We ran r²SCAN+rVV10 on F-covered InP(110) at a coverage of 12.2 F atoms/nm², starting from the clean surface (surface unit cell of 1.47 nm²) (remark: a rebuilt layer, which a real surface needn't reach; from a provisional projection) and found that its mean F-P ICOHP (added F bonded to 1 P) is -9.40 eV and its mean F-P bond order ICOBI (added F bonded to 1 P) is 0.64.